| Formula | Symmetry | Theory | Result |
|---|---|---|---|
| Al1 Au1 Y4 Zn2 | R-3m, no. 166 | r²SCAN | shortest Y–Au distance 3.05 Å; shortest Y–Zn distance 3.05 Å; shortest Y–Al distance 3.12 Å |
| N6 Ta1 Y5 | C2/m, no. 12 | r²SCAN | shortest Ta–N distance 2.22 Å; shortest Y–N distance 2.38 Å |
| C1 Ge2 Sc2 Y2 | I4/mmm, no. 139 | r²SCAN | shortest Sc–C distance 2.20 Å; shortest Y–C distance 2.49 Å; shortest Sc–Ge distance 2.98 Å |
| Ca2 Ge4 Ir3 Ru1 | P-4m2, no. 115 | r²SCAN | shortest Ir–Ge distance 2.46 Å; shortest Ru–Ge distance 2.46 Å; shortest Ca–Ru distance 3.23 Å |
| Br8 Li2 Pa1 Pb1 | P-1, no. 2 | r²SCAN+rVV10 | shortest Li–Br distance 2.49 Å; shortest Pa–Br distance 2.77 Å; shortest Pb–Br distance 2.97 Å |
| MgVP2O7 | P21/c | r²SCAN+U | shortest P–O distance 1.50 Å; shortest Mg–O distance 1.96 Å; shortest V–O distance 2.12 Å |
| SmCo2In | Pmma | r²SCAN | Co–Co nearest-neighbor distance 2.44 Å; shortest Sm–Co distance 2.75 Å; shortest Co–In distance 2.81 Å |
| B2 Co2 Nb1 | I4/mmm, no. 139 | r²SCAN | B–B nearest-neighbor distance 1.85 Å; shortest Co–B distance 2.06 Å; shortest Nb–B distance 2.55 Å |
| Ca10(AsO4)6Se | P-3 | r²SCAN | shortest As–O distance 1.68 Å; shortest Ca–O distance 2.33 Å; shortest Ca–Se distance 3.07 Å |
| Cu2Te3 | C2/m | r²SCAN+rVV10 | Cu–Cu nearest-neighbor distance 2.36 Å; shortest Cu–Te distance 2.50 Å |
| Ca2MgCr2O8·2H2O | P-1, no. 2 | r²SCAN+U | shortest O–H distance 1.00 Å; shortest Cr–O distance 1.66 Å; shortest Mg–O distance 2.03 Å; shortest Ca–O distance 2.35 Å |
| Ge2 Mn2 Zr1 | I4/mmm, no. 139 | r²SCAN | Ge–Ge nearest-neighbor distance 2.43 Å; shortest Mn–Ge distance 2.43 Å; shortest Zr–Ge distance 2.93 Å |